We ran r2SCAN meta-GGA on gallium substituting for tin (Ga(Sn)) in SnCuScSe2Te (Cmcm, No. 63) (1 of 6 replaced) and found that its substitution energy is 0.1 eV.
When ruthenium substituting for molybdenum (Ru(Mo)) (site 2 of 2) in beta′-molybdic anhydride (1 of 8 replaced) is calculated with HSE06 hybrid DFT (remark: doubtful), the substitution energy is 5.9 eV.
We ran rMGGAC on gallium substituting for boron (Ga(B)) (site 1 of 3) in MoW2NbB4 (Amm2, No. 38) (1 of 12 replaced) and found that its density of states within about 0.4 eV of the Fermi level is 0.378 states/eV per atom.
We ran PET-OMAD-S+D3(BJ) (machine-learned potential) on the (010) In5NP3As surface (Cm, No. 8) (t_film = 4.0 Å) and found that its surface energy is 0.8 J/m2.
When the (001) GaNiYb surface (Pnma, No. 62) (t_film = 14.7 Å) is calculated with r2SCAN meta-GGA, the work function is 2.7 eV.
When P substituting for Ti in ilmenite NiTiO3 (R-3) (1 in 8) is calculated with r2SCAN meta-GGA (remark: not the ground state), the net spin moment of the cell is 15 μB and the largest spin moment on one atom is 1.616 μB.
We ran GGA-PBEsol on the (001) In6Rh5 surface (Immm, No. 71) (t_film = 6.8 Å) and found that its density of states within about 0.2 eV of the Fermi level is 0.471 states/eV per atom.
When lithium substituting for platinum (Li(Pt)) in 1T-platinum(IV) selenide (P-3m1, No. 164) (1 of 9 replaced) is calculated with rVV10, the density of states within about 0.4 eV of the Fermi level is 0.344 states/eV per atom.
We ran DFT-LDA on a neutral silicon-on-germanium antisite (Si(Ge)) (next to 1 C) in Ge3Si2C (P3m1, No. 156) (relative to the pure elements, supercell of 54 atoms) (remark: doubtful: it includes the strain energy of another functional's geometry) and found that its formation energy is -0.4 eV.
We ran BEEF-vdW on a neutral vacancy on the indium sublattice (V(In)) in InZnF5 (C2/c, No. 15) (relative to the pure elements, supercell of 28 atoms) (remark: doubtful: it includes the strain energy of another functional's geometry) and found that its formation energy is 11.8 eV.
We ran r2SCAN meta-GGA on NiRh2ScB (P4/mmm, No. 123) and found that its density of states within about 0.4 eV of the Fermi level is 0.150 states/eV per atom.
We ran GGA-PBEsol on selenium substituting for oxygen (Se(O)) (4-fold site) in AgNi2IrO6 (R3, No. 146) (1 of 24 replaced) (remark: doubtful: a label or description may not fit the structure that was computed) and found that its mean distance from the doped site to its 4 nearest neighbours is 2.391 Å.
When sulfur substituting for selenium (S(Se)) (next to 2 Ga and 2 In) in Ga3In3Se8 (R-3m, No. 166) (1 of 16 replaced) is calculated with HSE06 hybrid DFT, the density of states within about 0.4 eV of the Fermi level is 0.238 states/eV per atom.
When the (110) Ni4Pd surface (I4/mmm, No. 139) (t_film = 9.0 Å) is calculated with r2SCAN meta-GGA, the surface energy is 2.1 J/m2.
We ran WC on antimony substituting for silicon (Sb(Si)) in ilmenite-type magnesium metasilicate (1 of 8 replaced) (remark: doubtful: it includes the strain energy of another functional's geometry) and found that its substitution energy is 7.0 eV.
When Rb4OBr2 (I4/mmm, No. 139) is calculated with HSE06 hybrid DFT, the formation energy is -1.5 eV/atom.
We ran HSE06+D3(BJ) on a neutral S interstitial in Hf3PtS4Te4 (P2/m) (24-atom cell, from the pure elements) (remark: doubtful: it includes the strain energy of another functional's geometry) and found that its formation energy is -0.2 eV.
We ran r2SCAN+SOC on the (110) ZnPt5 surface (P4/mmm, No. 123) (t_film = 9.7 Å) and found that its work function is 5.4 eV.
When titanium substituting for zinc (Ti(Zn)) in zinc gallium oxide spinel (1 of 4 replaced) is calculated with GGA-PBEsol (remark: doubtful: the moment doesn't fit the electron count, so bands are partly filled on this k-mesh), the net spin moment of the cell is 1.22 μB and the largest spin moment on one atom is 0.885 μB.
We ran DFT-LDA on SbNO (Cc) and found that its calculated band gap is 1.2 eV.
When a neutral mercury-on-iridium antisite (Hg(Ir)) in HgIr2O6 (P-31m, No. 162) (simulation box of 27 atoms) is calculated with r2SCAN meta-GGA (remark: doubtful), the mean outward shift of the defect site's first shell of neighbours is 0.268 Å and the largest shift of a host atom is 0.274 Å.
When the (11-20) surface of dibarium nitride (Ba2N) (R-3m, No. 166) (t_film = 7.9 Å) is calculated with GGA-PBEsol, the density of states within about 0.2 eV of the Fermi level is 0.382 states/eV per atom.
When InZnRhSr (R3m, No. 160) is calculated with PET-OMAD-S (machine-learned potential) (remark: without LO-TO splitting), the highest zone-center phonon is 204 cm-1.
We ran r2SCAN meta-GGA on the (100) InAg5Sr surface (I-4m2, No. 119) (t_film = 7.2 Å) and found that its surface energy is 0.8 J/m2.